When ScAl3Ir2CoNi (Cm) is calculated with DFT-PBEsol, the mean atomic volume is 13.3 Å³/atom.

We ran r²SCAN+rVV10 on the Pb(Ti) defect in ilmenite-type NiTiO₃ (1 out of 8) (remark: not the ground state) and found that its net spin magnetization integrated over the cell is 16 Bohr magnetons and its largest single-site spin moment (m_max) is 1.655 Bohr magnetons.